Computed values

| Crystal | System | Method | Remark | Segregation energy from the same sort of site in bulk RuAl (negative if bound) (most stable site) [eV] |
|---|---|---|---|---|
| CsCl-type RuAl Σ3 (111)[11̄0] symmetric tilt boundary with Ta replacing Al | areal solute density 1.62 atoms/nm² | PBEsol | not checked against measurements; the solute's site lies off the boundary plane | 0.56 |